First-principles data

According to r²SCAN+rVV10, Rb2CaCl4 [I4/mmm, #139] has a magnetic moment of 0.0 μ_B/atom.
According to r²SCAN, Er4Zr3O12 [P-1, #2] has a crystallographic density D_x of 7.67 g/cm3 and a formation energy ΔE_cp relative to the most competing phases of -33 meV/atom.
At the r²SCAN level, Sc5Ga2Sb [I4/mcm, #140] shows a formation enthalpy of -0.7 eV per atom.
According to r²SCAN, Na4CrO4 [P-1] has a crystallographic density D_x of 2.85 g/cm3, a formation energy ΔE_cp relative to the most competing phases of -52 meV/atom and a cohesive energy of 4.04 eV per atom.
According to GGA-PBEsol, V5SiC2 [I4/mcm, #140] has a calculated E_g of 0.0 eV.
At the r²SCAN level, NiAuIn2 [P-3m1, #164] shows a mean atomic volume of 20 Å³ per atom.
At the r²SCAN+rVV10 level, the (11-20) face of Sr3Pt2 [R-3, #148] shows an E_vac − E_F of 2.6 eV.
At the a hydrogen-like model (on r²SCAN's band mass) level, a lithium interstitial (Li_i) in SnGeO4 [Cmmm, #65] (remark: a hydrogen-like estimate) shows a donor CTL below the CB minimum of 0.02 eV and a depth ΔE of the deepest defect level from the closer of E_c and E_v of 0.02 eV.
According to r²SCAN+rVV10, Pd2Sb3Te [P-3m1] has an elastic shear modulus of 20 GPa and an elastic modulus (E) of 54 GPa.
When Na2O (Fm-3m) is measured, the density is 2.395 g/cm³ and the cohesive energy is 210 kcal/mol (298 K). According to r²SCAN, Na2O [Fm-3m] has a crystallographic density D_x of 2.48 g/cm3, a formation energy ΔE_cp relative to the most competing phases of -383 meV/atom and a cohesive energy of 3.02 eV per atom.
At the r²SCAN level, interstitial H in NdPdCd [P-62m] (remark: 4f moments left out) shows a binding energy E_b of one inserted H atom of 0.32 eV, a lattice volume expansion due to a single hydrogen interstitial of 3.6 Å3 and a H-induced change in net cell magnetic moment (one atom added) of 0.00 μB.
At the r²SCAN level, Ag2HgSiSe4 [Pmn2_1, #31] shows a mean atomic volume of 26 Å³ per atom.
According to HSE06, PbB4O7 [Pmn2_1, #31] has a calculated E_g of 5.6 eV.
At the r²SCAN level, Th5As4Te [C2/m, #12] shows a bulk modulus K of 99 GPa.
At the r²SCAN level, ZrPtGe2 [P4/nmm] (elements: metals) shows an E_form of the lowest-energy stoichiometric antisite pair of 0.39 eV.
At the r²SCAN level, Sr3Ga2O6 [R-3c, #167] shows an elastic shear modulus of 53 GPa and an elastic modulus (E) of 139 GPa.
According to r²SCAN+U+rVV10, Sc2V2O7 [C2/m, #12] has a formation enthalpy of -3.1 eV per atom.
According to r²SCAN, YHf7Pd16Sn8 [Fm-3m, #225] has a formation enthalpy of -0.7 eV per atom.
According to r²SCAN, the (100) face of Pb24HfTi7O40 [P1, #1] has a surface energy per unit area of 0.4 J/m2.
At the r²SCAN+rVV10 level, the (110) face of Cd5Te4Se [Imm2, #44] shows a surface energy per unit area of 0.5 J/m2.
At the r²SCAN level, the (10-12) face of Nd5Ge3N [P6_3/mcm, #193] shows an E_vac − E_F of 2.5 eV.
According to r²SCAN+U, scaled to measurement, low-pressure Mg3BN3 has a Mn²⁺ emission energy (r2SCAN+U) of 2.26 eV.
According to r²SCAN, the (21-31) face of Zr2IrAl3 [R-3m, #166] has a surface energy per unit area of 2.1 J/m2.
At the r²SCAN level, the (101) face of β1-NiZn [P4/mmm, #123] (NSP calculation) shows a surface energy per unit area of 1.7 J/m2.
At the r²SCAN+rVV10 level, Ba4InI3 [P2/c, #13] shows a largest atomic magnetic moment of 0.11 μB, a saturation magnetic polarisation J_s of 0.01 T, an absolute value of the spin polarization at E_F of 42 % and an E(lowest non-FM order) − E(FM) of 6 meV per magnetic atom.
At the r²SCAN+rVV10 level, Rb3Na(O2)4 [I-42m, #121] shows a magnetic moment of 0.0 μ_B/atom.
At the G0W0@r²SCAN level, NaLiGa2Si4O12 [C2, #5] shows a calculated G₀W₀ gap of 8.03 eV.
According to r²SCAN, ScWSi [P-62m] has a current spin polarisation (positive for majority spin) of 19 %, a lowest intraband plasma frequency over all polarization directions of 2.37 eV, a largest plasma energy ħω_p along any direction of 2.75 eV, a resistivity scaling figure of merit ρ_0 × λ of 20.2 10⁻¹⁶ Ω m², a resistivity × electron MFP, best axis of 16.6 10⁻¹⁶ Ω m² and a resistivity scaling figure of merit ρ_0 × λ (worst axis) of 22.5 10⁻¹⁶ Ω m².
At the r²SCAN+rVV10 level, Cu5S4 [I-42m, #121] shows an elastic shear modulus of 29 GPa and an elastic modulus (E) of 80 GPa.
At the r²SCAN+rVV10 level, La4Sb2Te [I-42d, #122] shows a Wulff shape elongation of 1, an equilibrium crystal shape (ECS) flatness of 1.03, a surface energy weighted by Wulff facet area fractions of 1.00 J/m2, a 5 nm particle formation energy of -1.173 eV per atom and a sphericity Ψ of the equilibrium particle shape of 0.98.
At the r²SCAN level, the (101) face of Ca3HfSi2O9 [P2_1/c, #14] shows a surface energy per unit area of 1.2 J/m2.
According to a search for surface states (r²SCAN), chalcopyrite MgSiAs2 [I-42d, #122] (remark: may differ on a face or cut of like energy) has a calculated in-gap extent of unoccupied surface states below the bulk CBM of 0.44 eV, a calculated intrusion of filled surface bands into the bulk gap of 0.00 eV and a calculated total extent of surface states into the band gap of 0.44 eV.